First-principles data

[r2SCAN+rVV10] PtSe2O5 (space group C2/c): pressure derivative of the band gap = -85.3 meV/GPa, calculated volume deformation potential of the band gap a_V = 2.32 eV, calculated direct band gap deformation potential ∂E_g,dir/∂ln V = 2.32 eV, bulk modulus B = 27.2 GPa
[DFT (r2SCAN)] MgAlF5·2H2O (space group Imma): pressure derivative of the band gap = 36.4 meV/GPa, calculated volume deformation potential of the band gap a_V = -2.53 eV, calculated direct band gap deformation potential ∂E_g,dir/∂ln V = -2.76 eV, bulk modulus B = 69.4 GPa
[r2SCAN+U] BiCrO3 (space group C2/c): pressure derivative of the band gap = -38.7 meV/GPa, calculated volume deformation potential of the band gap a_V = 5.36 eV, calculated direct band gap deformation potential ∂E_g,dir/∂ln V = 4.52 eV, logarithmic volume derivative of the magnetic moment = 0.20, bulk modulus B = 139 GPa
[r2SCAN+U] lithium manganese iron fluoride (LiMnFeF6) (space group P321): pressure derivative of the band gap = -45.1 meV/GPa, calculated volume deformation potential of the band gap a_V = 3.15 eV, calculated direct band gap deformation potential ∂E_g,dir/∂ln V = 3.12 eV, logarithmic volume derivative of the magnetic moment = 0.07, bulk modulus B = 69.9 GPa